| compound | case | theory | remark | result |
|---|---|---|---|---|
| polar orthorhombic (Pca21) Hf0.5Zr0.5O2 with Si on 3.12% of the cation sites and Ce on 3.12% of the cation sites | stress-free, one quasi-random Hf15Zr15SiCeO64 cell, lowest unconstrained path found for polarization reversal in 32 formula units | r2SCAN+rVV10 | - | saddle-point volume per cation site 33.77 Å^3; computed band gap (at the transition state) 2.49 eV |
| extra cobalt atom in amorphous SiO₂ with an OH content of one group per six Si atoms | charge q = 0, average of all cells | r²SCAN | not checked against measurements; the glass is a bond-switching model; a saddle is unconfirmed; a lower path may be missing | barrier for 10 Å migration out of its deepest site 2.20 eV |
| bare molybdenum (110) substrate | band of the antisymmetric C-H stretch of CH3 bonded to C (mixed with the antisymmetric C-H stretch of CH2 bonded to C and Zn; the 2nd highest in wavenumber of 3 such; one mode per cell) at the reacting site after the step ZnEt2 → ZnEt* + Et*, in-plane cell area of 1.1 nm² | rev-vdW-DF2 | not checked against measurements; the product may have lower forms | surface-normal component of the infrared intensity per cell 0.5 km/mol |
| ScF₃(100) surface at its five-coordinated site | reaction Sc(CH3CN)2* + 3 F* → Sc vacancy + ScF3(CH3CN)2(g) at a top Sc atom (originally bonded to 5 F), surface area of 1.62 nm² per cell | HSE06-D3(BJ)//r2SCAN+rVV10 | not checked against measurements; a state may be metastable; includes a rearrangement of the surface; the vacancy's form may be peculiar to r2SCAN+rVV10 | energy change on desorption of the etch product 5.83 eV |
| zincblende Si₀.₅Ge₀.₅ | point defect Pt_Si, an ordered alloy, charge +1, spin 1/2, about C3v symmetry, nucleus: Ge with 4 Si at 2.40 to 2.41 Å, 6.12 Å from the atom with the most spin, mean of 3 alike | DD-PBE0 on HSE06 geometries | sensitive to the k-mesh; the isotropic part lacks core polarization | isotropic component of the germanium-73 hyperfine tensor -4.29 MHz; ⁷³Ge axial hyperfine parameter b (defined by A∥ = a + 2b) -0.88 MHz |
| WSe₂ | struck Se lattice atom, 2H, 3-fold W-coordinated, 168 atoms at 0 K, r2SCAN+rVV10 cell, knock-on direction ~3° off [112̄0], 47° off a bond direction, 0.2 Å miss distance to the Se atom 3.3 Å downstream, E_PKA = 29.7 eV, one trajectory | r2SCAN molecular dynamics | - | number of Se lattice sites left unoccupied 1; number of W lattice sites left unoccupied 0.00; residual misplaced atom count (interstitial, shifted or anti-site) 1; like-atom replacement count 2; distance between the initial and final positions of the primary knock-on atom (PKA) 3.2 Å |
| amorphous Ga2O3 | O atom (bonded to 3 Ga; 3.14 Å from the defect) at interstitial H (charge +1; as a hydroxyl; nearest metals Ga at 2.4 Å, Ga at 2.5 Å, Ga at 3.0 Å, Ga at 3.1 Å and Ga at 3.2 Å) | LAK on r2SCAN geometries | such values missed their lab check; a learned potential made the glass | ¹⁷O quadrupolar coupling constant C_Q 5.78 MHz |
| otherwise clean GaN(10-10) | reaction GaCl3(g) + NH2* → NH(GaCl2)* + HCl(g) (exchange with a surface group; the two bonds swap partners) at a surface Ga atom, a neighbouring N bears H, 1.32 nm² cell | HSE06-D3(BJ)//r2SCAN+rVV10 | not checked against measurements; other bonds change too; the saddle covers only part of the step | overall energy barrier including desorption (largest rise from any state to a later one) 3.31 eV |
| Zn substituting for Al near the a-Al₂O₃/a-InGaZn₄O₇ interface | within a-Al₂O₃, 1.9 Å beyond interface 2, first shell of 5 O | HSE06 | one site in one model; a metastable level; the glass itself may hold the carrier; not converged with the cell's size; this method missed its lab check | ε(0/-1) − E_VBM, a-InGaZn₄O₇ 0.59 eV; E_C − E_t (0/-1, a-InGaZn₄O₇) 1.89 eV; ε(0/-1) − E_VBM, a-Al₂O₃ 0.58 eV; E_C − E_t (0/-1, a-Al₂O₃) 4.86 eV |
| the aqueous conversion of [Mg(C6H6O7)(H2O)3] (octahedral, singlet, ligand bound by 1 alcohol OH and 2 carboxyl O, protonated at carboxyl O and coordinated alcohol O) to [Mg(C6H6O7)(H2O)5] (octahedral, singlet, ligand bound by 1 carboxyl O, protonated at alcohol O and carboxyl O) | balanced by liquid water; ligand, in any protonation state: citrate | ωB97M-V/SMD//B3LYP-D4 with 12 explicit outer waters and a learned potential's vibrations | not checked against measurements; unsure by about 10 kJ/mol | Gibbs energy change under standard-state conditions at 25 °C 2.0 kJ mol⁻¹ |
| amorphous In-Ga oxide (In:Ga = 1:1) | In atom (bonded to 5 O at 2.04 to 2.25 Å), defect-free, quenched sample 8 | HSE06 on r2SCAN geometries | such values missed their lab check, which had only other elements; a learned potential made the glass | C_Q (e²qQ/h) of ¹¹⁵In 390 MHz |
| amorphous In-Ga-Zn-O (In:Ga:Zn = 1:4:1) | Zn atom (bonded to 4 O; 2.64 Å from the defect) at an O vacancy holding one H (charge -1; as H on metal; the missing O was bonded to 2 Ga and 1 Zn; nearest metals Ga at 1.5 Å, Ga at 1.5 Å, Zn at 2.1 Å, Zn at 3.5 Å and Zn at 3.6 Å) | HSE06 on r2SCAN geometries | such values missed their lab check; a learned potential made the glass; metals trap two of the electrons, and in HSE06 such forms are almost never as stable as charge +1 | ⁶⁷Zn quadrupole coupling constant (C_Q) 40.2 MHz |
| 4H-SiC | C_Si–Va_Si, lowest-energy configuration for each charge state | r²SCAN | the spin is unsure; not checked against measurements | lowest principal value of the defect elastic dipole, q = -1, Fermi energy at the valence-band maximum (expansion positive) -13.3 eV; intermediate principal value of the elastic dipole tensor (positive = expansive) for charge state -1, Fermi level at the VBM -11.7 eV; highest principal component of the elastic dipole tensor, P_max (charge state -1, Fermi level at the valence band maximum, positive for expansion of the host) -3.8 eV |
| amorphous In-Ga-Zn-O (In:Ga:Zn = 1:1:4) | Zn atom (neighbours O at 1.97, 2.04, 2.06 and 2.37 Å; H at 1.78 Å; nearest metal Zn at 2.98 Å; 1.78 Å from the defect) at an O vacancy holding two H (charge +2; as one H on metal and a hydroxyl; the missing O was bonded to 2 In and 2 Zn; nearest metals In at 1.9 Å, Zn at 2.1 Å, Zn at 2.2 Å, Ga at 3.1 Å and In at 3.2 Å) | r²SCAN | not checked against measurements; a learned potential made the glass; without the cell's charged background, about 0.2 eV higher per unit of positive charge; with the core hole its sign may differ | initial-state Zn 1s core-level binding energy shift relative to the Zn average in the defect-free film 0.77 eV; initial-state ΔBE(Zn 1s) vs. the same atom without the defect 0.60 eV |
| a-InZnO (In:Zn = 1:3) | O atom (of a hydroxyl; neighbours In at 2.10 Å (which has 6 O), In at 2.20 Å (5 O), In at 2.32 Å (6 O); H at 0.973 Å; 0.97 Å from the defect) at interstitial H (charge +1; as a hydroxyl; nearest metals Zn at 2.3 Å, In at 2.5 Å, In at 2.5 Å, In at 2.7 Å and In at 2.8 Å) | LAK ΔSCF on r2SCAN geometries | a learned potential made the glass; without the cell's charged background, about 0.2 eV higher per unit of positive charge | core-electron binding energy shift ΔCEBE of O 1s from the O mean in the defect-free film 2.02 eV |
| amorphous Ga-Zn oxide (Ga:Zn = 2:1) | O atom (bonded to 2 Ga and 1 Zn; 2.67 Å from the defect) at an O vacancy holding two H (charge +2; as one H on metal and a hydroxyl; the missing O was bonded to 2 Ga and 1 Zn; nearest metals Ga at 1.8 Å, Ga at 1.9 Å, Zn at 3.2 Å, Ga at 3.4 Å and Ga at 3.5 Å) | HSE06 on r2SCAN geometries | such values missed their lab check; a learned potential made the glass | ¹⁷O quadrupolar coupling constant C_Q 5.28 MHz |